formula & space group & theory & formation energy [eV per atom] \\
\hline
tetragonal bismuth niobate & I41/a & SevenNet-0 (machine-learned potential) & -2.09 \\